1. trigonal ZnMnO$_{2}$ [P3m1]: r2SCAN meta-GGA mass density 5.11 g/cc, energy above the lowest-energy combination of other phases 21 meV atom⁻¹, cohesive energy 4.35 eV atom⁻¹
2. FeMoO4 [P-1]: r2SCAN+U mass density 5.46 g/cc; vs observed: FeMoO4 (β (MnMoO4 type, monoclinic), C2/m): density 4.368 g/cm³ (X-ray density)